DFT results

At the r²SCAN level, the (110) face of RuCu2Al3 intermetallic (space group P4/mmm) (12.8 Å slab) shows a computed VBM–CBM gap of 0.00 eV.
At the PBEsol+SOC level, the (0001) face of Pt2Cu intermetallic (space group P63/mmc) (19.7 Å slab) shows a computed VBM–CBM gap of 0.00 eV.